{"compound": "(010) Ca₂Zn₃Ge surface", "space_group": "Pmc2₁", "system": "7.7 Å thick layer", "method": "DFT (r2SCAN)", "mean nearest-neighbour (NN) spacing [Å]": 2.713, "film thickness t from the outermost nuclear positions [Å]": 6.819, "minimum distance between any two atoms [Å]": 2.500}
{"compound": "Sn2TeS6", "space_group": "P-31m", "system": "sheet, 2 layers", "method": "HSE06+D3", "mean nearest-neighbour (NN) spacing [Å]": 2.571, "geometric thickness (center to center of the outermost atoms) [Å]": 9.088, "average spacing between neighboring layers [Å]": 6.145}
{"compound": "(010) La₂YRhPd₂Sn₃ surface", "space_group": "Amm2", "system": "6.5 Å thick layer", "method": "DFT (r2SCAN)", "mean nearest-neighbour (NN) spacing [Å]": 2.815, "film thickness t from the outermost nuclear positions [Å]": 5.145, "minimum distance between any two atoms [Å]": 2.711}
{"compound": "(100) HfNiSi₂ surface", "space_group": "P4/nmm", "system": "3.7 Å thick layer", "method": "DFT (r2SCAN)", "mean nearest-neighbour (NN) spacing [Å]": 2.304, "film thickness t from the outermost nuclear positions [Å]": 2.721, "minimum distance between any two atoms [Å]": 2.171}
{"compound": "Zr4In2N", "space_group": "I41/amd", "system": "(101) surface, 8.7 Å film", "method": "DFT (r2SCAN)", "mean nearest-neighbour (NN) spacing [Å]": 2.459, "film thickness t from the outermost nuclear positions [Å]": 7.698, "minimum distance between any two atoms [Å]": 2.091}
{"compound": "NbSn₂S₆", "space_group": "P3̄1m", "system": "two-dimensional structure, N = 3 layers", "method": "r2SCAN+D3(BJ)", "mean nearest-neighbour (NN) spacing [Å]": 2.479, "geometric thickness (center to center of the outermost atoms) [Å]": 14.59, "average spacing between neighboring layers [Å]": 5.869}
{"compound": "SrPt₂ZnGe", "system": "(100) surface slab, roughly 9 angstroms thick, using the ordered phase's crystallographic axes, outermost platinum atoms replaced by palladium", "method": "DFT-PBEsol", "mean nearest-neighbour (NN) spacing [Å]": 2.613, "geometric thickness (center to center of the outermost atoms) [Å]": 6.620, "nearest-neighbor distance between a substituted site and the rest of the film [Å]": 2.427}
{"compound": "(010) BaSrCrO₄ surface", "space_group": "P2₁/m", "system": "11.5 Å thick layer", "method": "hybrid DFT (HSE06)", "mean nearest-neighbour (NN) spacing [Å]": 1.973, "film thickness t from the outermost nuclear positions [Å]": 10.92, "minimum distance between any two atoms [Å]": 1.730}
{"compound": "(010) Fr₂Na₃I₅ surface", "space_group": "C2/m", "system": "4.9 Å thick layer", "method": "DFT-PBEsol", "mean nearest-neighbour (NN) spacing [Å]": 3.201, "film thickness t from the outermost nuclear positions [Å]": 3.857, "minimum distance between any two atoms [Å]": 3.024}
{"compound": "(112̄0) LaNiGe surface", "space_group": "P6₃/mmc", "system": "6.2 Å thick layer", "method": "DFT (r2SCAN)", "mean nearest-neighbour (NN) spacing [Å]": 2.572, "film thickness t from the outermost nuclear positions [Å]": 4.174, "minimum distance between any two atoms [Å]": 2.305}
{"compound": "indium(III) phosphide (InP)", "space_group": "P4₂/mnm", "system": "(001) facet, 14.6 Å thick layer", "method": "hybrid DFT (HSE06)", "mean nearest-neighbour (NN) spacing [Å]": 2.513, "film thickness t from the outermost nuclear positions [Å]": 12.91, "minimum distance between any two atoms [Å]": 2.478}
{"compound": "(101̄0) C14 Mg₂Lu surface", "space_group": "P6₃/mmc", "system": "10.2 Å thick layer", "method": "DFT (r2SCAN)", "mean nearest-neighbour (NN) spacing [Å]": 3.072, "film thickness t from the outermost nuclear positions [Å]": 9.009, "minimum distance between any two atoms [Å]": 2.850}
{"compound": "gallium(II) iodide (GaI₂)", "space_group": "C2", "system": "(100) facet, 8.2 Å thick layer", "method": "hybrid DFT (HSE06)", "mean nearest-neighbour (NN) spacing [Å]": 2.634, "film thickness t from the outermost nuclear positions [Å]": 7.747, "minimum distance between any two atoms [Å]": 2.507}
{"compound": "(001) TaPt₃Ni surface", "space_group": "C2/c", "system": "4.4 Å thick layer", "method": "DFT (r2SCAN)", "mean nearest-neighbour (NN) spacing [Å]": 2.549, "film thickness t from the outermost nuclear positions [Å]": 3.040, "minimum distance between any two atoms [Å]": 2.500}
{"compound": "Ta3W2Mo3", "space_group": "Immm", "system": "(010) surface, 11.2 Å film", "method": "DFT (r2SCAN)", "mean nearest-neighbour (NN) spacing [Å]": 2.709, "film thickness t from the outermost nuclear positions [Å]": 8.982, "minimum distance between any two atoms [Å]": 2.657}
{"compound": "(110) HfZrAuAg surface", "space_group": "P4mm", "system": "12.2 Å thick layer", "method": "DFT (r2SCAN)", "mean nearest-neighbour (NN) spacing [Å]": 2.826, "film thickness t from the outermost nuclear positions [Å]": 10.02, "minimum distance between any two atoms [Å]": 2.715}
{"compound": "(100) CaGa₂Sn surface", "space_group": "Pnma", "system": "10.7 Å thick layer", "method": "DFT (r2SCAN)", "mean nearest-neighbour (NN) spacing [Å]": 2.771, "film thickness t from the outermost nuclear positions [Å]": 9.454, "minimum distance between any two atoms [Å]": 2.494}
{"compound": "(110) ScAuCuGa surface", "space_group": "F4̄3m", "system": "4.5 Å thick layer", "method": "DFT (r2SCAN)", "mean nearest-neighbour (NN) spacing [Å]": 2.638, "film thickness t from the outermost nuclear positions [Å]": 2.406, "minimum distance between any two atoms [Å]": 2.620}
{"compound": "CuO₂Br", "system": "(112̄0) surface slab, roughly 9 angstroms thick, using the ordered phase's crystallographic axes, outermost copper atoms replaced by cobalt", "method": "DFT-PBEsol", "mean nearest-neighbour (NN) spacing [Å]": 1.915, "geometric thickness (center to center of the outermost atoms) [Å]": 8.370, "nearest-neighbor distance between a substituted site and the rest of the film [Å]": 1.757}
{"compound": "Au5Zn2Ga2", "system": "(001) film, about 10 Å thick (on the ordered crystal's own axes), with Ag for the outermost Au", "method": "DFT-PBEsol", "mean nearest-neighbour (NN) spacing [Å]": 2.562, "geometric thickness (center to center of the outermost atoms) [Å]": 8.646, "nearest-neighbor distance between a substituted site and the rest of the film [Å]": 2.573}
{"compound": "Pt₂Pd₂Sn", "system": "(100) surface slab, ~9 Å thick ({100} of the parent tetragonal lattice), outermost Pd replaced by Ni", "method": "DFT-PBEsol", "mean nearest-neighbour (NN) spacing [Å]": 2.613, "geometric thickness (center to center of the outermost atoms) [Å]": 7.821, "nearest-neighbor distance between a substituted site and the rest of the film [Å]": 2.464}
{"compound": "ZrTa2WC4", "space_group": "I-4m2", "system": "(100) surface, 11.2 Å film", "method": "DFT (r2SCAN)", "mean nearest-neighbour (NN) spacing [Å]": 2.156, "film thickness t from the outermost nuclear positions [Å]": 9.147, "minimum distance between any two atoms [Å]": 2.051}
{"compound": "(101̄0) Ni₅Al surface", "space_group": "P6̄2m", "system": "3.7 Å thick layer", "method": "DFT (r2SCAN)", "mean nearest-neighbour (NN) spacing [Å]": 2.356, "film thickness t from the outermost nuclear positions [Å]": 2.325, "minimum distance between any two atoms [Å]": 2.314}
{"compound": "(100) TiV₂WN₂ surface", "space_group": "Imm2", "system": "7.9 Å thick layer", "method": "DFT (r2SCAN)", "mean nearest-neighbour (NN) spacing [Å]": 1.953, "film thickness t from the outermost nuclear positions [Å]": 6.655, "minimum distance between any two atoms [Å]": 1.869}